Calculated properties

Formula & Space group & Method & Heat of formation [eV atom⁻¹] \\
\hline
Ba2Pd4CuSn3 & No. 115 & r2SCAN & -0.62 \\
Cs2Np3O8(SeO3)2 & No. 2 & r2SCAN+U & -2.33 \\
CoPt14Zn & Amm2 & r2SCAN & -0.09 \\
HfMn6Co6 & No. 71 & r2SCAN & -0.08 \\
SrAgRu2O8 & No. 12 & r2SCAN & -1.17 \\
SrLa2SnC & P4/mmm & r2SCAN & -0.51 \\
Sr2GaRuO6 & No. 12 & r2SCAN & -2.29 \\
VRh4Zn2In & No. 123 & r2SCAN & -0.51 \\
Ba3Pt3Zn2 & Cmcm & r2SCAN & -0.72 \\
C15H18N2O5 & No. 2 & r2SCAN+rVV10 & -0.35 \\
LuScO2 & No. 166 & r2SCAN & -3.14 \\
Cu2Mn3Ti(PO4)6 & No. 1 & r2SCAN+U & -2.23 \\
Sr2Sn3 & Immm & r2SCAN & -0.60 \\
La3YTe6 & No. 148 & r2SCAN+rVV10 & -1.73 \\
Y3AgIn3 & No. 12 & r2SCAN & -0.56 \\
BaWN3 & C2 & r2SCAN & -0.75 \\